Computed values

Compound & Space group & Method & avg. Bader vol. (Ba) [Å^3] & avg. Bader vol. (Pt) [Å^3] \\
\hline
Ba$_{2}$Pt & Fm-3m & r2SCAN meta-GGA & 32.7 & 47.0 \\